the third transition state in the aqueous cleavage of the Si-Si bond of Si(SiH3)F2-SiH3 (a cluster model of silicon) by OH⁻, 6 further explicit waters, etchant at 1 mol/L, associative path; at this point: 2 H transfers by ωB97M-V/SMD//B3LYP-D4 -> q_IAO(central Si) 1.62 e, leaving-silicon IAO charge -0.26 e
SiO2 on the polar faces of 4H-SiC (model 3), C atom (bonded to 4 Si at 1.87 to 1.89 Å; 4.9 Å from the defect's centre; 3.9 Å into the 4H-SiC from the interface at the Si face (0001) of 4H-SiC) at interstitial H (charge -1; 7.0 Å into the 4H-SiC from the interface at the C face (000-1) of 4H-SiC) in a stack by hybrid DFT (HSE06) (remark: one small model of the interface) -> net charge on C from ground-state IAO population analysis -1.07 e
gallium(III) arsenide, palladium incorporated on the gallium sublattice, M_tot = 2 μ_B at q = +1, M_tot = 3 μ_B at q = 0 by HISS (remark: the spin is unsure; such values missed their lab check) -> 0 K emission peak width (FWHM) for capture of a CBM electron by the +1 charge state 0.10 eV
amorphous In-Zn oxide (In:Zn = 1:5), In atom (neighbours O at 2.14, 2.17, 2.23, 2.31 and 2.34 Å; H at 1.81 Å; nearest metal Zn at 2.75 Å; 1.81 Å from the defect) at interstitial H (charge -1; as H on metal; nearest metals In at 1.8 Å, Zn at 1.8 Å, Zn at 2.8 Å, Zn at 2.9 Å and Zn at 3.0 Å) by HSE06 ΔSCF on r2SCAN geometries (remark: not checked against measurements; a learned potential made the glass; usually not the lowest form at this charge; without the cell's charged background, about 0.2 eV higher per unit of positive charge) -> In 3d chemical shift in binding energy, referenced to the average of all In sites in the defect-free film -0.45 eV
amorphous Ga2O3, Ga atom (with a share of the trapped electrons; neighbours O at 1.91, 1.95 and 1.97 Å; nearest metal Ga at 2.50 Å; 1.67 Å from the defect) at an O vacancy holding one H (charge -1; as H on metal; the missing O was bonded to 3 Ga; nearest metals Ga at 1.7 Å, Ga at 1.9 Å, Ga at 2.1 Å, Ga at 3.1 Å and Ga at 3.3 Å) by LAK ΔSCF on r2SCAN geometries (remark: not checked against measurements; a learned potential made the glass; metals trap two of the electrons; includes a lasting rearrangement of the glass; without the cell's charged background, about 0.2 eV higher per unit of positive charge) -> Ga 2p chemical shift in binding energy, referenced to the average of all Ga sites in the defect-free film -0.13 eV
Cd-doped InAlP2 (P-4m2, 6.25% of In sites substituted, 6.8×10²⁰ cm⁻³), long-range-ordered alloy, regularly spaced neutral dopants, constrained to the pristine r2SCAN cell, no SO coupling by HSE06 on r2SCAN geometries (remark: this method missed its lab check) -> calculated dopant-induced band-gap change ΔEg between host-derived band edges -0.067 eV
amorphous Ga-Zn-O with Ga:Zn = 5:1, Ga atom (bonded to 4 O at 1.83 to 1.86 Å) (the lower in coupling of 2 such), defect-free, melt-quenched sample 6 by r2SCAN with semicore states (remark: such values missed their lab check; a learned potential made the glass) -> nuclear quadrupole coupling constant C_Q of ⁷¹Ga -13.8 MHz
hydroxylated bixbyite In2O3(111) substrate with 3.4 × 10¹⁴ bridging OH groups/cm², O atom (in C2H6InO3; bonded to H and O; donating an H bond to O) of the adsorbed product of the step O-InMe2* + O3 → O-InMe(CH2-OOOH)* (earlier: InMe3 binds at O-H and loses Me as CH4), adsorbed at an areal density of 0.56/nm² by r2SCAN ΔSCF on r2SCAN+rVV10 geometries (remark: its lab check passed, but had no case like this; the product may have lower forms; less sure, as electrons probably drifted into a level that the hole pulls down) -> binding energy Eb of the oxygen 1s level with respect to the vacuum level of the surface without adsorbates (calibrated to one measured line) 537.58 eV, oxygen 1s core-electron binding energy shift (ΔCEBE) from the same level in the substrate 3.71 eV, final-state (screening) contribution to the O 1s binding energy shift from the substrate line 0.64 eV
amorphous In-Ga-O with In:Ga = 3:1, O atom (bonded to 3 In and 1 Ga at 2.04 to 2.24 Å), defect-free, melt-quenched sample 6 by LAK on r2SCAN geometries (remark: such values missed their lab check; a learned potential made the glass) -> C_Q(¹⁷O) -2.43 MHz
SiH3N(CH3)2 + Si2Cl6 → SiH3SiCl3 + SiCl3N(CH3)2 (silylation, gas phase) by CCSD(T)//ωB97X-D3(BJ) (remark: not checked against measurements) -> enthalpy of reaction at 298 K -37.9 kJ mol⁻¹
interstitial H in amorphous SnO2, 156-atom sample no. 3 by HISS + transition-state theory with r2SCAN prefactors (remark: a learned potential made the glass; the activation energy is too high, to judge by measurements on In-Ga-Zn oxides) -> base-10 logarithm of the defect diffusivity in cm²/s at 100 °C in the +1 charge state -18.6, base-10 logarithm of the defect diffusivity in cm²/s at 200 °C in the +1 charge state -15.2, base-10 logarithm of the defect diffusivity in cm²/s at 300 °C in the +1 charge state -13.0, base-10 logarithm of the defect diffusivity in cm²/s at 400 °C in the +1 charge state -11.5
cubic aluminum (No. 225), S–vacancy complex, S coordinated by 9 Al, vacancy formation energy included, S referenced to gas-phase S2 by PBEsol on rescaled r2SCAN geometries (remark: not checked against measurements) -> dissolution energy neglecting zero-point vibrations -0.37 eV, solution energy including r2SCAN zero-point energy -0.36 eV